Calculated properties

- antipolar orthorhombic (Pbca) HfO2 with Se on 6.25% of the anion sites, σ = 0, Hf32O60Se4 supercell: HSE06 on r2SCAN+rVV10 geometries (remark: not checked against measurements) HOMO energy relative to the polar Pca2_1 phase, anion-aligned -0.27 eV, conduction band minimum relative to that of the polar Pca21 phase (aligned at the anions) -0.19 eV
- gaseous InF3(OMe2)⁻, doublet, in loosely held pieces, anion of: (dimethyl ether)trifluoroindium: ωB97X-D3(BJ) In partial atomic charge (Hirshfeld) 0.37 e, charge on each fluorine atom by Hirshfeld partitioning -0.42 e, spin population (Hirshfeld) of the indium atom 0.78, Hirshfeld spin population ρ_spin of each F 0.07
- molybdenite (MoS2) [P63/mmc, hexagonal], complex formed by nitrogen substituting for sulfur and hydrogen in an interstitial position, 2H polytype, at the measured lattice, charge 0, C3v symmetry, local vibrational mode: the 3rd highest of 5: RPBE ν_harm 593 cm-1
- α-cristobalite SiO2(101) at a single-silanol coverage of 4.9 groups/nm², etch step (*O)3Si(OH) + HCOOH(g) → (*O)2Si(OCHO)(OH) + *OH (HCOOH breaking the Si-O back bond), 1.63 nm² surface cell: HSE06-D3(BJ)//r2SCAN+rVV10 with a CCSD(T) cluster correction (remark: r2SCAN+rVV10 missed its lab check on barriers) intrinsic activation barrier (referenced to the adsorbed reactants) 1.73 eV, relative TS energy (separated reactants = 0) 0.94 eV, reverse activation barrier 0.24 eV, ΔE‡_overall (maximum of E_j − E_i with state j after state i) 1.73 eV
- SF4 on the 2×1 reconstructed Si(100) surface terminated by one H per dimer atom, coverage 0.85 per nm², reacted: split into SF2 (on Si) and 2 × F (on Si), 2 S-F bonds opened: r2SCAN+rVV10 (remark: not checked against measurements; other products may be lower) E_ads for reactive adsorption from the gas phase (negative if exothermic) -2.56 eV
- single Ru adatom at a B step (with a triangular microfacet) of fcc Co(111): RPBE (remark: the same calculation in r2SCAN+rVV10 missed its lab check on metal adatoms) adatom adsorption energy at the lower step edge, referenced to the isolated atom (negative if bound) -4.896 eV
- Ru(0001) at a terrace loading of 1.0 O/nm², etch step *Ru + *O → RuO(g) (the Ru is an adatom, and takes O from the terrace), 1.01 nm² surface cell: transition-state theory on r2SCAN+rVV10 (remark: not checked against measurements; the products lie above the transition state) log10 of the rate coefficient for barrier crossing in s⁻¹ at 25 °C 6.1, log10 of the rate coefficient for barrier crossing in s⁻¹ at 250 °C 9.2, log10 of the rate coefficient for barrier crossing in s⁻¹ at 600 °C 10.8
- low-density amorphous InGaZnO4 (4.75 g/cm³), O atom (bonded to 2 Ga and 1 Zn; 3.37 Å from the defect) at an O vacancy holding one H (charge -1; as H on metal; the missing O was bonded to 3 In; nearest metals In at 2.0 Å, In at 2.2 Å, In at 2.3 Å, Ga at 3.2 Å and Zn at 3.6 Å): r2SCAN meta-GGA (remark: such values missed their lab check; a learned potential made the glass; it may ionize in a larger cell; metals trap two of the electrons, and in HSE06 such forms are almost never as stable as charge +1) C_Q(¹⁷O) 5.73 MHz, EFG asymmetry parameter η 0.34
- antipolar orthorhombic (Pbca) Hf0.5Zr0.5O2 with Ge on 3.12% of the cation sites, stress-free, one quasi-random Zr16Hf15GeO64 cell: r2SCAN+rVV10 effective coordination of Ge atoms 5.8, average bond distance of Ge to its bonded neighbors 1.955 Å, effective coordination of Hf atoms 6.8, average bond distance of Hf to its bonded neighbors 2.134 Å, effective coordination of Zr atoms 6.8, average bond distance of Zr to its bonded neighbors 2.146 Å
- ScF3(100) at its fivefold site, reaction Sc(CH3)2* + F* + Al(CH3)3(g) → Sc(CH3)3* + AlF(CH3)2(g) at a top Sc atom (originally bonded to 5 F), 1.62 nm² cell: rev-vdW-DF2//r2SCAN+rVV10 (remark: not checked against measurements) energy of reaction for ligand uptake 0.67 eV
- Si vacancy with added 4 H near the interface of SiO2 on the polar faces of 4H-SiC, 3.2 Å into the 4H-SiC from its (0001) silicon-face interface with SiO2 (interface 1): r2SCAN meta-GGA (remark: one site in one model; the defect moves or rebonds away from this site; not checked against measurements) binding energy (positive if bound) relative to 4 separate atoms of interstitial H 7.0 Å into the 4H-SiC (Fermi level at the VBM of 4H-SiC) 8.45 eV
- a free-standing (111) film of 5 cation layers cut from polar orthorhombic (Pca21) Hf0.5Zr0.5O2, polar axis c, Hf and Zr in alternate planes, with 2 × (O replaced by 2 F) on each face per 45 Å² cell: one-shot HSE06 on r2SCAN+rVV10 orbitals and geometries (remark: this method missed its lab check; the k-mesh can miss a band edge) E_vac − E_VBM(bulk) at the positive polar surface 7.33 eV, ionisation energy I from bulk E_v at the surface with negative bound charge 10.49 eV
- O at the Σ3 (112)[1-10] symmetric tilt grain boundary in fcc Ir, one solute atom per 0.72 nm²: RPBE (remark: the same calculation in r2SCAN missed its lab check) solute binding energy at the most stable site relative to a substitutional site in bulk Ir, negative if bound -0.58 eV
- amorphous In-Ga-Zn oxide (In:Ga:Zn = 1:1:4), O atom (bonded to 1 In, 1 Ga and 2 Zn; 2.99 Å from the defect) at an O vacancy holding one H (charge -1; as H on metal; the missing O was bonded to 1 In, 1 Ga and 1 Zn; nearest metals Ga at 2.0 Å, In at 2.1 Å, Zn at 2.4 Å, In at 3.2 Å and Zn at 3.5 Å): r2SCAN meta-GGA (remark: such values missed their lab check; a learned potential made the glass; it may ionize in a larger cell; metals trap two of the electrons, and in HSE06 such forms are almost never as stable as charge +1) C_Q(¹⁷O) -1.85 MHz, EFG asymmetry parameter η 0.82
- h-BN, ruthenium substituting for boron: r2SCAN+rVV10 with HSE06 band edges ZPL energy for hole capture by the -1 charge state 3.32 eV, relaxation energy for hole capture in charge state -1 0.69 eV, mean phonon energy of the q → q + 1 hole-capture transition with q = -1 89 meV, classical activation barrier to radiationless hole capture at a centre of charge -1 2.51 eV, emission FWHM at 300 K for hole capture in charge state -1 0.60 eV
- aqueous cleavage of the Si-H bond of Si-H at a corner of a ten-atom cage cut from silicon and capped with H, as on a (111) face (a cluster model of silicon) by HF, 1 M etchant, +3 explicit H2O, direct reaction, no adduct formed: ωB97M-V/SMD//B3LYP-D4 (remark: this method missed its lab check) activation free energy at 25 °C (largest rise from the reactants or any earlier minimum) 127.8 kJ/mol, base-10 logarithm of the per-bond Eyring rate in s⁻¹ at 25 °C and an etchant concentration of 1 mol L⁻¹ -9.6, log_10 of the second-order transition-state theory rate constant per bond in M⁻¹ s⁻¹ (25 °C, dilute limit) -9.6
- an isolated pair of neutral Al and Ba atoms, lowest electronic state found, positive if the Ba end is positive: scalar-relativistic r2SCAN dipole at 0.25 Å internuclear separation 0.25 D, dipole at 0.3 Å internuclear separation -0.73 D, dipole at 0.35 Å internuclear separation -2.28 D, dipole at 0.4 Å internuclear separation -3.47 D, dipole at 0.45 Å internuclear separation -1.50 D, dipole at 0.5 Å internuclear separation -2.03 D
- gaseous WOCl2, name: dichlorooxotungsten: B2GP-PLYP-D3(BJ)//ωB97X-D3(BJ) (remark: not checked against measurements; a ground state's spin is unsure) ionisation energy (vertical) 8.82 eV, adiabatic ionization energy 8.56 eV, EA_v 1.92 eV, adiabatic electron affinity (AEA) 1.98 eV
- ThMn12-type TiBe12, relaxed using the r2SCAN functional: r2SCAN + Boltzmann transport with a constant relaxation time (remark: this method missed its lab check on Hall coefficients for a constant mean free path; so anisotropic that a polycrystal's value can lie far from the mean) ordinary Hall coefficient for B ∥ a and ω_cτ ≪ 1 at 295 K (R_H < 0 for electrons) 1.91 ×10⁻¹⁰ m³/C, weak-field ordinary Hall constant at 295 K for a c-axis field (positive if hole-like) 6.30 ×10⁻¹⁰ m³/C, ordinary ⟨R_H⟩ (295 K, B → 0, orientation average) 3.37 ×10⁻¹⁰ m³/C
- β-Si3N4(0001) with 6.0 OH and 6.0 NH per nm², reaction O-H* + MoO2Br2 → O-MoOBr2(OH)*, 1.50 nm² cell, gas at 10 Pa: transition-state theory on r2SCAN+rVV10 (remark: this method missed its lab check on sticking probabilities; a lower path may exist; the slab has a lower form; with estimated vibrations) log10 A (s⁻¹), reaction from the adsorbed state, 250 °C 13.6, log k (base 10, k in s⁻¹) for the surface reaction from the adsorbed state at 250 °C 1.4
- bare Cu(111) surface relative to amorphous HfO2 with 6.7 OH nm⁻², initial uptake of bis(cyclopentadienyl)dimethylhafnium after the inhibitor bis(dimethylamino)dimethylsilane (100 Pa; a full layer wherever it stays), at 10 Pa precursor: transition-state theory on optB88-vdW//r2SCAN+rVV10 (no better than guessing on published processes) (remark: r2SCAN+rVV10 missed its lab check on sticking probabilities; first steps on ideal surfaces, not a film's selectivity; one patch of a glass that a learned potential made; the limits are for a further step that takes 1 s or no time; this approach missed its lab check on selectivity; uptake on Cu(111) may be too high; uptake on HfO2 is rough) lower bound on log10(r_uptake on Cu(111) / r_uptake on HfO2) at 150 °C 9.5, lower bound on log10(r_uptake on Cu(111) / r_uptake on HfO2) at 250 °C 7.6, lower bound on log10(r_uptake on Cu(111) / r_uptake on HfO2) at 350 °C 6.5, upper limit of log10(R_Cu(111)/R_HfO2) for uptake at 150 °C 15.3, upper limit of log10(R_Cu(111)/R_HfO2) for uptake at 250 °C 12.5, upper limit of log10(R_Cu(111)/R_HfO2) for uptake at 350 °C 10.6
- amorphous In-Ga mixed oxide with a molar In-to-Ga ratio of 2:1, In atom (bonded to 6 O; 3.24 Å from the defect) at interstitial H (charge -1; as H on metal; nearest metals In at 1.8 Å, In at 2.2 Å, In at 2.5 Å, In at 3.0 Å and In at 3.2 Å): HSE06 on r2SCAN geometries (remark: such values missed their lab check, which had only other elements; a learned potential made the glass; usually not the lowest form at this charge; includes a lasting rearrangement of the glass; the sign means little, as η is near 1) ¹¹⁵In quadrupolar coupling constant C_Q 210 MHz
- w-ZnO:Be with Be at 8.33% of cation sites, film orientation (0001), -3% biaxial strain, single quasi-random Zn44Be4O48 supercell, mono-domain: r2SCAN+rVV10 (remark: not checked against measurements) piezoelectric stress coefficient e33 0.94 C/m2, piezoelectric stress coefficient e31 -0.85 C/m2, piezoelectric stress coefficient e15 -0.65 C/m2, effective e31 of a clamped film -1.27 C/m2
- O3(a) → O2(a) + O(a) on the Ni(111) facet: RPBE//rev-vdW-DF2 (remark: not checked against measurements; a stray imaginary mode, so a lower structure may lie near) surface reaction energy ΔE, each adsorbate in its own cell -2.39 eV
- polar orthorhombic (Pca21) HfO2 with N on 3.12% of the anion sites and compensating vacancies on 1.56% of the O sites, single-domain (111)-oriented film, -2% biaxial strain, Hf32O61N2 supercell, axis 1 along the long axis, axis 3 along the polarization referenced to fluorite: DFT (PBEsol) (remark: not checked against measurements) piezoelectric strain coefficient d33,f of a clamped thin film, normal to the film plane -2.21 pm/V
- *SiF2I2 → *SiF2I + *I on NiSi2(111) (Si-terminated): harmonic transition-state theory on RPBE//rev-vdW-DF2 log10 of the site-normalized backward rate constant in s⁻¹ at unit coverages, 300 °C -0.1, log10 of the reactive sticking coefficient at 300 °C -11.2
- threefold-coordinated Si with back bonds to one Ge, one O and one Si near the interface of HfO2/SiO2 on Si-strained Si0.75Ge0.25(001), 0.6 Å into the Si0.75Ge0.25 from interface 1, the upper (001) face of Si0.75Ge0.25 against SiO2, total charge 0, reaction: Si• + H2 → Si-H + H: r2SCAN meta-GGA (remark: one path at one site in one model; the released atom ends up bonded, not free; the same calculation in HSE06 missed its lab check) E_IS relative to neutral DB + H2(g) 0.09 eV, transition-state energy relative to the isolated neutral dangling bond and gas-phase H2 0.89 eV, reaction energy at infinite separation of reactants and products 1.13 eV
- gaseous YH2, name: yttrium dihydride: ωB97M-V without VV10//ωB97X-D3(BJ) electric dipole moment 2.82 D
- interstitial H in amorphous In-Ga-Zn-O with an In:Ga:Zn atomic ratio of 1:3:2: DD-PBE0 (remark: a learned potential made the glass; not checked against measurements; some of its traps are shallow in r2SCAN, and may ionise in a larger cell) standard deviation over samples of the +1/-1 occupancy level, each charge at its most stable site 0.19 eV
- Si-doped tetragonal Hf0.5Zr0.5O2 (P42/nmc) with 6.25% of the cation sites substituted, stress-free, Hf15Zr15Si2O64 SQS supercell, one configuration: DFT (PBEsol) (remark: the same calculation in r2SCAN+rVV10 missed its lab check; the tetragonal cell is distorted, and is tetragonal only on average; the cell is held, and may deform if free; functionals disagree widely) ⟨ε^S⟩, static relative permittivity 121.0, lowest principal static κ at fixed strain 20.9, middle eigenvalue of the static dielectric tensor at fixed strain 51.0, largest principal static dielectric constant at fixed strain 291.0
- Sn at the Σ5 (001) twist grain boundary in bcc Mo, Mo-site substitution at the loosest site, GB area per solute 0.99 nm²: r2SCAN meta-GGA (remark: this method missed its lab check) energy of the segregated solute minus that of the solute on a substitutional site in bulk Mo -0.71 eV
- melt-quenched MoO2 interlayer about 4 Å thick between bcc Mo(110) electrodes, lowest-energy of 3 small samples, layers listed bottom to top, close-packed rows parallel: DFT (PBEsol) (remark: the same calculation in r2SCAN missed its lab check; a learned potential made the glass; the film has reacted with the leads) rigid work of separation at the weakest rigid cut 2.50 J/m², relaxed W_sep at the weakest rigid cut 0.54 J/m², unrelaxed separation work between the underlying Mo and the MoO2 4.98 J/m², rigid work of adhesion of the MoO2/top Mo interface 8.52 J/m²